Calculated properties

DFT (r2SCAN) predicts that Y8GeSe4S3 [R-3m] has an interband ε2 at 3 eV of 4.2 and an interband ε2 at 5 eV of 6.1.
DFT (r2SCAN) predicts that SrZnSnF6 [P312, no. 149] has an energy above the hull (EAH) of 151 meV per atom, a cohesive energy of 4.25 eV atom⁻¹, a volumetric mass density of 4.41 g/cm^3 and a heat of formation with spin-orbit effects included of -2.932 eV atom⁻¹.
DFT (r2SCAN) predicts that Hf6Co2Pt [Immm, no. 71] has a plasma frequency of 1.69 eV, a root mean square (RMS) electron velocity on the Fermi surface of 1.85 ×10⁵ m/s, a ρ0 × λ of 34.9 ×10⁻¹⁶ Ω m², a smallest intraband plasma frequency of 1.62 eV, a maximum plasma energy ħω_p of 1.77 eV and a ρλ along the most favorable axis of 31.5 ×10⁻¹⁶ Ω m².
DFT (r2SCAN) gives Mg2Pd3Bi2 [R3m, no. 160] a plasma frequency of 5.03 eV, a root mean square (RMS) electron velocity on the Fermi surface of 7.31 ×10⁵ m/s, a ρ0 × λ of 14.5 ×10⁻¹⁶ Ω m², a smallest intraband plasma frequency of 4.93 eV, a maximum plasma energy ħω_p of 5.07 eV and a ρλ along the most favorable axis of 14.1 ×10⁻¹⁶ Ω m².
DFT (r2SCAN) predicts that Sc2AuZn2 [I4mm] has an avg. Bader vol. (Sc) of 11.7 Å3, an avg. Bader vol. (Au) of 24.6 Å3 and an avg. Bader vol. (Zn) of 20.6 Å3.
DFT (r2SCAN) predicts that Cu3AuZn4 [P4/mmm, no. 123] has a bulk modulus B0 of 134 GPa.
DFT (r2SCAN) gives La5MnPb3 [Pbcm, no. 57] an average volume per atom of 32 Å^3/atom.
DFT (r2SCAN) predicts that the 119Sn Mössbauer spectrum of Mg9In2Sn [P4/mmm] has an isomer shift at Sn nuclei (CaSnO3 or SnO2 standard) of 2.07 mm/s.